Pd5Te (No. 12)
functional: DFT (r2SCAN)
optical dielectric constant (real part, 633 nm): -7.0
imaginary part of the dielectric function at 633 nm: 20

FrCoAmSe3 (No. 63)
functional: r2SCAN+rVV10
Co 3d PDOS at EF (states/eV/Co atom): 0.58
Am 6d PDOS at EF (states/eV/Am atom): 0.12
Am 5f PDOS at EF (states/eV/Am atom): 1.34
Se 4p PDOS at EF (states/eV/Se atom): 0.14

Cr4RhIr7 (No. 2), 193Ir Mössbauer parameters
functional: DFT (r2SCAN)
average isomer shift relative to Ir metal: 0.73 mm/s

Ba3Ga8 (No. 71)
functional: DFT (r2SCAN)
remark: metallic, and in good metals electrons carry most of the heat
Pugh's ratio B/G: 1.43
longitudinal acoustic velocity: 3.91 km/s
transverse sound velocity: 2.36 km/s
mean sound velocity vm: 2.60 km/s
Debye temperature: 262 K
amorphous limit of the lattice thermal conductivity: 0.55 W/(m K)